Computed values

compound  space group  system  functional  remark  result
rhombohedral BaSrPtZn  R3m  (11-20) slab, 8.9 Å thick film  rMS-RPBEl  doubtful: it includes the strain energy of another functional's geometry  surface energy 0.49 J/m²
monoclinic Co2Pt2Ni3  C2/m  -  PBEsol  -  bulk modulus 245 GPa
CdMn2Br6  P-31m  -  r2SCAN+rVV10  doubtful  mean electron effective mass 1.63 electron masses
tetragonal ThPd2Ge2  I4/mmm  (100) slab, 8.5 Å thick film  r2SCAN  -  calculated band gap 0.00 eV
orthorhombic Ba3Au  Cmcm  -  r2SCAN+rVV10  -  density of states within about 0.2 eV of the Fermi level 1.207 states/eV per atom
In3Ga3Al2N8  Pm  neutral N vacancy (site 2 of 8), 32-atom cell, from the pure elements  r2SCAN  -  formation energy 3.47 eV
rhombohedral Hf8C5N3  R-3m  neutral vacancy on the C sublattice (site 2 of 3), 32 atoms per supercell  HSE06  -  density of states within about 0.4 eV of the Fermi level 0.185 states/eV per atom
tetragonal NiAl  I41/amd  -  r2SCAN+rVV10+SOC  -  density of states within about 0.4 eV of the Fermi level 0.261 states/eV per atom
monoclinic In3SbS6  P21/m  -  MACE-MPA-0 (machine-learned potential)  -  shear modulus (Hill average) 12.10 GPa; Young's modulus (Hill average) 29.47 GPa; Poisson's ratio (Hill average) 0.218; longitudinal speed of sound in a polycrystal 2.779 km/s; transverse speed of sound in a polycrystal 1.669 km/s; elastic Debye temperature 187.5 K
Ti2ZnSn  I4/mmm  -  r2SCAN  -  density of states within about 0.2 eV of the Fermi level 0.682 states/eV per atom; mean Fermi velocity 3.647 10⁵ m/s
tetragonal GdCo2B2C  I4/mmm  -  PBEsol+DMFT  -  largest lasting moment of a d shell in the paramagnet 0.245 μB; largest instantaneous moment of a d shell 1.439 μB; mass enhancement of the quasiparticles 1.417
rhombohedral Rh3Al4  R-3m  (10-11) slab, 10.7 Å thick film  r2SCAN+D3(BJ)-ATM  -  surface energy 2.19 J/m²
cubic TaW2Mo  F-43m  (110) slab, 9.0 Å thick film  rev-vdW-DF2  -  work function 4.87 eV
tetragonal Ta4Nb4Co  I4/mmm  -  HSE06  -  density of states within about 0.4 eV of the Fermi level 0.759 states/eV per atom; energy of mixing from Ta8Co and Nb8Co in the I4/mmm structure 28.31 meV/atom
tetragonal Nb5WMn4  P4/mmm  -  SevenNet-0 (machine-learned potential)  -  elastic constant C44 14.50 GPa; Poisson's ratio (Hill average) 0.439; longitudinal speed of sound in a polycrystal 5.223 km/s; transverse speed of sound in a polycrystal 1.720 km/s; elastic Debye temperature 237.2 K
SrTiNiAs2  I-4m2  (100) surface, 3.9 Å film  HSE06  -  electron affinity 2.98 eV